Calculations on Fe3In2B2 in Cmmm (spins alternating (100) planes) with TM yield a magnetic moment per atom of 0.00 μB per atom.

With r2SCAN+rVV10, we obtain for SrLuFe2O5 in P4/mmm a magnetic moment per atom of 0.94 μB per atom.